| Crystal | Symmetry | System | experiment | Method | Result |
|---|---|---|---|---|---|
| K2Mo3ReO12 | R-3m | - | - | DFT (r2SCAN) | V/N 12.6 A^3/atom |
| Cu2MgS3 | Cc | - | - | DFT (r2SCAN) | total magnetic moment per atom 0.00 μ_B/atom |
| 3C-silicon carbide | F-43m | - | smallest direct gap = 6.0 eV (cubic, 300 K), density = 3.21 g/cm³ (3C) | hybrid DFT (HSE06) | computed direct band gap 5.72 eV; density 3.24 g/cm^3 |
| BaGeAs2 | I-42d | temperature: 300 | - | r²SCAN+rVV10 | maximum directional lattice thermal conductivity at 300 K from the Boltzmann transport equation with r2SCAN 0.93 W m⁻¹ K⁻¹; isotope-pure κ_ph at T = 300 K, averaged over directions (BTE, r2SCAN) 0.81 W m⁻¹ K⁻¹; r2SCAN BTE 4ph share of heat-carrying phonon scattering at T = 300 K 14.7 %; phonon mean-free-path at a normalised accumulated thermal conductivity of 0.5 at 300 K (Peierls–Boltzmann equation, r²SCAN) 6.5 nm; κ_lat along the a axis at 300 K from the phonon Boltzmann equation in r2SCAN 0.93 W m⁻¹ K⁻¹; phonon thermal conductivity along b at 300 K from r²SCAN Boltzmann transport calculations 0.93 W m⁻¹ K⁻¹ |